DFT results

r²SCAN gives La2Ir4AlSi3 (P-4m2) an imaginary dielectric function ε2 (interband only) at 0.5 eV of 41, an imaginary dielectric function ε2 (interband only) at 0.75 eV of 36, an imaginary dielectric function ε2 (interband only) at 1 eV of 31, an imaginary dielectric function ε2 (interband only) at 1.25 eV of 21, an imaginary dielectric function ε2 (interband only) at 1.5 eV of 25 and an imaginary dielectric function ε2 (interband only) at 2 eV of 14.
r²SCAN gives Au1 Cu4 La2 Si3 (P-4m2) an imaginary dielectric function ε2 (interband only) at 0.5 eV of 48, an imaginary dielectric function ε2 (interband only) at 0.75 eV of 45, an imaginary dielectric function ε2 (interband only) at 1 eV of 40, an imaginary dielectric function ε2 (interband only) at 1.25 eV of 26, an imaginary dielectric function ε2 (interband only) at 1.5 eV of 21 and an imaginary dielectric function ε2 (interband only) at 2 eV of 14.
r²SCAN gives Ni2AuSi4 (R-3m) an imaginary dielectric function ε2 (interband only) at 3 eV of 19 and an imaginary dielectric function ε2 (interband only) at 5 eV of 9.1.
r²SCAN gives Co1 Ga3 (Cmcm) an imaginary dielectric function ε2 (interband only) at 3 eV of 34 and an imaginary dielectric function ε2 (interband only) at 5 eV of 10.
r²SCAN predicts that Rh2Zn3Ga2 (C2/m) has an imaginary dielectric function ε2 (interband only) at 3 eV of 18 and an imaginary dielectric function ε2 (interband only) at 5 eV of 13.
r²SCAN predicts that Ca8Pt2In (C2/m) has an imaginary dielectric function ε2 (interband only) at 3 eV of 4.4 and an imaginary dielectric function ε2 (interband only) at 5 eV of 4.4.
r²SCAN predicts that Mg1 Pt3 Ti2 (P4/mmm) has an imaginary dielectric function ε2 (interband only) at 0.5 eV of 47, an imaginary dielectric function ε2 (interband only) at 0.75 eV of 40, an imaginary dielectric function ε2 (interband only) at 1 eV of 43, an imaginary dielectric function ε2 (interband only) at 1.25 eV of 41, an imaginary dielectric function ε2 (interband only) at 1.5 eV of 33 and an imaginary dielectric function ε2 (interband only) at 2 eV of 21.
r²SCAN predicts that Al6 Sc2 Y1 (P6/mmm) has an imaginary dielectric function ε2 (interband only) at 0.5 eV of 22, an imaginary dielectric function ε2 (interband only) at 0.75 eV of 26, an imaginary dielectric function ε2 (interband only) at 1 eV of 27, an imaginary dielectric function ε2 (interband only) at 1.25 eV of 26, an imaginary dielectric function ε2 (interband only) at 1.5 eV of 25 and an imaginary dielectric function ε2 (interband only) at 2 eV of 20.
r²SCAN predicts that Ir6Zn5Si (Immm) has an imaginary dielectric function ε2 (interband only) at 3 eV of 13 and an imaginary dielectric function ε2 (interband only) at 5 eV of 6.2.
r²SCAN predicts that In4 Pt1 Rh1 Y2 (Amm2) has an imaginary dielectric function ε2 (interband only) at 3 eV of 14 and an imaginary dielectric function ε2 (interband only) at 5 eV of 7.8.
r²SCAN gives Ag3 Cu2 La2 (C2/m) an imaginary dielectric function ε2 (interband only) at 0.5 eV of 64, an imaginary dielectric function ε2 (interband only) at 0.75 eV of 42, an imaginary dielectric function ε2 (interband only) at 1 eV of 30, an imaginary dielectric function ε2 (interband only) at 1.25 eV of 27, an imaginary dielectric function ε2 (interband only) at 1.5 eV of 26 and an imaginary dielectric function ε2 (interband only) at 2 eV of 16.
r²SCAN predicts that Co1 Ga4 Sr1 (Pmma) has an imaginary dielectric function ε2 (interband only) at 3 eV of 16 and an imaginary dielectric function ε2 (interband only) at 5 eV of 8.4.
r²SCAN predicts that Al5 Ru1 (P-62m) has an imaginary dielectric function ε2 (interband only) at 0.5 eV of 7.3, an imaginary dielectric function ε2 (interband only) at 0.75 eV of 6.6, an imaginary dielectric function ε2 (interband only) at 1 eV of 11, an imaginary dielectric function ε2 (interband only) at 1.25 eV of 24, an imaginary dielectric function ε2 (interband only) at 1.5 eV of 24 and an imaginary dielectric function ε2 (interband only) at 2 eV of 39.
r2SCAN+rVV10 predicts that HgAsP (Cm) has an imaginary dielectric function ε2 (interband only) at 3 eV of 11 and an imaginary dielectric function ε2 (interband only) at 5 eV of 12.
r²SCAN gives Ag1 Ba2 In3 Mg4 (P-4m2) an imaginary dielectric function ε2 (interband only) at 0.5 eV of 69, an imaginary dielectric function ε2 (interband only) at 0.75 eV of 44, an imaginary dielectric function ε2 (interband only) at 1 eV of 34, an imaginary dielectric function ε2 (interband only) at 1.25 eV of 24, an imaginary dielectric function ε2 (interband only) at 1.5 eV of 16 and an imaginary dielectric function ε2 (interband only) at 2 eV of 11.
r²SCAN predicts that Nb1 Pt1 Zr2 (P4/mmm) has an imaginary dielectric function ε2 (interband only) at 3 eV of 12 and an imaginary dielectric function ε2 (interband only) at 5 eV of 11.